Relaxed structures from a DFT study of Cu (Fm-3m); in tension along [211]

They can include metastable forms, forms that only their symmetry keeps from distorting, and reference structures, such as a clean host or a free molecule. Many lattices were held, and may come from another functional.

The crystal (Cu), relaxed in r2SCAN with its tensile strain held at 1% and its other strains free:
{"group": "C2/m", "cell": {"a": 4.385, "b": 2.515, "c": 2.522, "beta": 124.62}, "sites": [["Cu", "2a", 0, 0, 0]]}

The crystal (Cu), relaxed in r2SCAN with its tensile strain held at 2.5% and its other strains free:
{"group": "C2/m", "cell": {"a": 4.395, "b": 2.5, "c": 2.516, "beta": 123.65}, "sites": [["Cu", "2a", 0, 0, 0]]}

The crystal (Cu), relaxed in r2SCAN with its tensile strain held at 5% and its other strains free:
{"group": "C2/m", "cell": {"a": 4.407, "b": 2.481, "c": 2.506, "beta": 122.03}, "sites": [["Cu", "2a", 0, 0, 0]]}

The crystal (Cu), relaxed in r2SCAN with its tensile strain held at 7.5% and its other strains free:
{"group": "C2/m", "cell": {"a": 4.414, "b": 2.467, "c": 2.498, "beta": 120.38}, "sites": [["Cu", "2a", 0, 0, 0]]}

The crystal (Cu), relaxed in r2SCAN with its tensile strain held at 10% and its other strains free:
{"group": "C2/m", "cell": {"a": 4.415, "b": 2.457, "c": 2.49, "beta": 118.71}, "sites": [["Cu", "2a", 0, 0, 0]]}

The crystal (Cu), relaxed in r2SCAN with its tensile strain held at 12.5% and its other strains free:
{"group": "C2/m", "cell": {"a": 4.412, "b": 2.45, "c": 2.483, "beta": 116.99}, "sites": [["Cu", "2a", 0, 0, 0]]}

The crystal (Cu), relaxed in r2SCAN with its tensile strain held at 15% and its other strains free:
{"group": "C2/m", "cell": {"a": 4.407, "b": 2.445, "c": 2.475, "beta": 115.24}, "sites": [["Cu", "2a", 0, 0, 0]]}

The crystal (Cu), relaxed in r2SCAN with its tensile strain held at 17.5% and its other strains free:
{"group": "C2/m", "cell": {"a": 4.398, "b": 2.441, "c": 2.47, "beta": 113.46}, "sites": [["Cu", "2a", 0, 0, 0]]}

The crystal (Cu), relaxed in r2SCAN with its tensile strain held at 22.5% and its other strains free:
{"group": "C2/m", "cell": {"a": 4.382, "b": 2.435, "c": 2.458, "beta": 109.86}, "sites": [["Cu", "2a", 0, 0, 0]]}

The crystal (Cu), relaxed in r2SCAN with its tensile strain held at 20% and its other strains free:
{"group": "C2/m", "cell": {"a": 4.392, "b": 2.437, "c": 2.464, "beta": 111.68}, "sites": [["Cu", "2a", 0, 0, 0]]}

The crystal (Cu), relaxed in PBEsol with its tensile strain held at 1% and its other strains free:
{"group": "C2/m", "cell": {"a": 4.372, "b": 2.508, "c": 2.515, "beta": 124.62}, "sites": [["Cu", "2a", 0, 0, 0]]}

The crystal (Cu), relaxed in PBEsol with its tensile strain held at 2.5% and its other strains free:
{"group": "C2/m", "cell": {"a": 4.381, "b": 2.494, "c": 2.509, "beta": 123.65}, "sites": [["Cu", "2a", 0, 0, 0]]}

The crystal (Cu), relaxed in PBEsol with its tensile strain held at 5% and its other strains free:
{"group": "C2/m", "cell": {"a": 4.392, "b": 2.475, "c": 2.5, "beta": 122.02}, "sites": [["Cu", "2a", 0, 0, 0]]}

The crystal (Cu), relaxed in PBEsol with its tensile strain held at 7.5% and its other strains free:
{"group": "C2/m", "cell": {"a": 4.396, "b": 2.461, "c": 2.492, "beta": 120.37}, "sites": [["Cu", "2a", 0, 0, 0]]}

The crystal (Cu), relaxed in PBEsol with its tensile strain held at 10% and its other strains free:
{"group": "C2/m", "cell": {"a": 4.394, "b": 2.452, "c": 2.485, "beta": 118.69}, "sites": [["Cu", "2a", 0, 0, 0]]}

The crystal (Cu), relaxed in PBEsol with its tensile strain held at 12.5% and its other strains free:
{"group": "C2/m", "cell": {"a": 4.395, "b": 2.444, "c": 2.476, "beta": 116.97}, "sites": [["Cu", "2a", 0, 0, 0]]}

The crystal (Cu), relaxed in PBEsol with its tensile strain held at 15% and its other strains free:
{"group": "C2/m", "cell": {"a": 4.386, "b": 2.438, "c": 2.471, "beta": 115.22}, "sites": [["Cu", "2a", 0, 0, 0]]}

The crystal (Cu), relaxed in PBEsol with its tensile strain held at 17.5% and its other strains free:
{"group": "C2/m", "cell": {"a": 4.381, "b": 2.434, "c": 2.463, "beta": 113.44}, "sites": [["Cu", "2a", 0, 0, 0]]}

The crystal (Cu), relaxed in PBEsol with its tensile strain held at 22.5% and its other strains free:
{"group": "C2/m", "cell": {"a": 4.365, "b": 2.429, "c": 2.451, "beta": 109.82}, "sites": [["Cu", "2a", 0, 0, 0]]}

The crystal (Cu), relaxed in PBEsol with its tensile strain held at 25% and its other strains free:
{"group": "C2/m", "cell": {"a": 4.353, "b": 2.427, "c": 2.446, "beta": 107.95}, "sites": [["Cu", "2a", 0, 0, 0]]}

The crystal (Cu), relaxed in PBEsol with its tensile strain held at 20% and its other strains free:
{"group": "C2/m", "cell": {"a": 4.373, "b": 2.431, "c": 2.457, "beta": 111.64}, "sites": [["Cu", "2a", 0, 0, 0]]}

The crystal (Cu), relaxed in RPBE with its tensile strain held at 1% and its other strains free:
{"group": "C2/m", "cell": {"a": 4.507, "b": 2.586, "c": 2.593, "beta": 124.63}, "sites": [["Cu", "2a", 0, 0, 0]]}

The crystal (Cu), relaxed in RPBE with its tensile strain held at 2.5% and its other strains free:
{"group": "C2/m", "cell": {"a": 4.517, "b": 2.571, "c": 2.588, "beta": 123.68}, "sites": [["Cu", "2a", 0, 0, 0]]}

The crystal (Cu), relaxed in RPBE with its tensile strain held at 5% and its other strains free:
{"group": "C2/m", "cell": {"a": 4.527, "b": 2.553, "c": 2.579, "beta": 122.05}, "sites": [["Cu", "2a", 0, 0, 0]]}

The crystal (Cu), relaxed in RPBE with its tensile strain held at 7.5% and its other strains free:
{"group": "C2/m", "cell": {"a": 4.531, "b": 2.539, "c": 2.571, "beta": 120.41}, "sites": [["Cu", "2a", 0, 0, 0]]}

The crystal (Cu), relaxed in RPBE with its tensile strain held at 10% and its other strains free:
{"group": "C2/m", "cell": {"a": 4.528, "b": 2.531, "c": 2.565, "beta": 118.74}, "sites": [["Cu", "2a", 0, 0, 0]]}

The crystal (Cu), relaxed in RPBE with its tensile strain held at 12.5% and its other strains free:
{"group": "C2/m", "cell": {"a": 4.528, "b": 2.523, "c": 2.558, "beta": 117.04}, "sites": [["Cu", "2a", 0, 0, 0]]}

The crystal (Cu), relaxed in RPBE with its tensile strain held at 15% and its other strains free:
{"group": "C2/m", "cell": {"a": 4.521, "b": 2.519, "c": 2.552, "beta": 115.3}, "sites": [["Cu", "2a", 0, 0, 0]]}

The crystal (Cu), relaxed in RPBE with its tensile strain held at 17.5% and its other strains free:
{"group": "C2/m", "cell": {"a": 4.518, "b": 2.513, "c": 2.544, "beta": 113.53}, "sites": [["Cu", "2a", 0, 0, 0]]}

The crystal (Cu), relaxed in RPBE with its tensile strain held at 22.5% and its other strains free:
{"group": "C2/m", "cell": {"a": 4.504, "b": 2.507, "c": 2.533, "beta": 109.97}, "sites": [["Cu", "2a", 0, 0, 0]]}

The crystal (Cu), relaxed in RPBE with its tensile strain held at 25% and its other strains free:
{"group": "C2/m", "cell": {"a": 4.491, "b": 2.506, "c": 2.53, "beta": 108.14}, "sites": [["Cu", "2a", 0, 0, 0]]}

The crystal (Cu), relaxed in RPBE with its tensile strain held at 20% and its other strains free:
{"group": "C2/m", "cell": {"a": 4.51, "b": 2.509, "c": 2.539, "beta": 111.77}, "sites": [["Cu", "2a", 0, 0, 0]]}
